| crystal | space group | theory | lightness in the CIE L*a*b* color space | CIELAB a* (+ red, − green) | b* | chroma (C*ab) |
|---|---|---|---|---|---|---|
| Co2FeSi | P4/mmm | r²SCAN | 78 | -5 | 0.00 | 5 |
| TaNb12In3 | Pmmm, No. 47 | r²SCAN | 81 | 0.00 | 3 | 3 |